First-principles data

Calculations on RbNbB2O6 (space group Cc) with DFT-r2SCAN yield a hydrostatic piezoelectric coefficient of 9.3 pC/N, a largest piezoelectric shear coefficient of 23.1 pC/N and a largest coupling of a shear thickness vibration of 19.2 %.
Calculations on kagome iron monostannide with DFT-r2SCAN yield a net moment of 1.2 μB/atom.
Calculations on CsScI3 (space group P63/mmc) with r2SCAN+rVV10 yield an energy of formation of -1.5 eV/atom.
Calculations on CHAsO (space group Pmn21) with optB86b-vdW yield an energy of formation of -0.1 eV/atom.
With phonons alone in PBEsol, at 300 K, we obtain for Zr₂CaN₃ (space group P-3m1) a mean free path of electrons at 300 K of 4.9 nm.
Calculations on Lu2Te4O11 (space group C2/c) with r2SCAN+rVV10 yield an energy of formation of -2.0 eV/atom.
Calculations on tetragonal bismuth oxide bromide (space group P4/nmm) with DFT-r2SCAN yield a static permittivity of 52.
Calculations on β-tellurium monoiodide with r2SCAN+rVV10 yield an electron mass in the lightest direction of 0.17 mₑ, an electron mass in the heaviest direction of 4.70 mₑ, a density-of-states mass of the electrons of 0.62 mₑ, an electrons' distance to the next band at their edge of 0.18 eV, an electrons' least distance to the next band, among the states near their edge of 0.15 eV and a hole mass in the lightest direction of 0.89 mₑ.
With r2SCAN, Reuss's bound at 300 K, we obtain for CrHo₂O₆ (space group C2/c) a Reuss bulk modulus at 300 K by r2SCAN of 125.2 GPa.
With r2SCAN+D4, we obtain for Ti₂O₅C₂N₂ (space group P-1) (remark: without LO-TO splitting) a top optical phonon of 2263 cm-1.
With DFT-r2SCAN, we obtain for GaKAs (space group P-6m2) a net moment of 0.0 μB/atom.
With DFT-r2SCAN, we obtain for Os₂RbP₂ (space group I4/mmm) an energy of formation of -0.5 eV/atom.